Crystal & Symmetry & Case & Functional & Remark & Surface energy [J/m2] \\
\hline
scheelite-type PbWO$_4$ & - & (001) surface & r2SCAN & - & 0.35 \\
TiPt$_7$BeSi & I4mm & (116) surface & r2SCAN & - & 1.89 \\
KBaBiUO7 & P21/m & (100) surface & r2SCAN & may be polar & 0.67 \\
ZnBeS$_2$ & Pmc2$_1$ & (120) surface & r2SCAN & - & 0.52 \\
SnHgCu₂Te₄(114) surface & #82 & - & r²SCAN+rVV10 & - & 0.48 \\
Ag$_2$Ge$_2$Sb$_2$Se$_5$S & Pc & (010) surface & r2SCAN & - & 0.23 \\
Ti$_3$InO & Pm$\bar{3}$m & (221) surface & r2SCAN & - & 1.60 \\
NaBaBr$_3$ & Pnma & (121) surface, another cut & r2SCAN & - & 0.25 \\
ScFeCo$_2$ & Fm$\bar{3}$m & (111) surface & r2SCAN & - & 2.16 \\
InCl & Fm$\bar{3}$m & (211) surface & r²SCAN+rVV10 & perhaps lowered by a distortion & 0.16 \\
Sb$_3$AsO$_6$ & Pc & (001) surface & r²SCAN+rVV10 & may be polar & 0.30 \\
Mg$_2$HgTe$_3$ & P3m1 & (10$\bar{1}$2) surface & r²SCAN+rVV10 & - & 0.47 \\
gamma-CuI & F$\bar{4}$3m & (110) surface & r²SCAN+rVV10 & - & 0.27 \\
AgScO$_2$ & R$\bar{3}$m & (01$\bar{1}$2) surface & r2SCAN & perhaps lowered by a distortion & 0.74 \\
CsK$_8$Br & I4/mmm & (101) surface & r²SCAN+rVV10 & - & 0.16 \\
Ga7AlSb4As4 & Pm & (010) surface & r²SCAN+rVV10 & - & 0.73 \\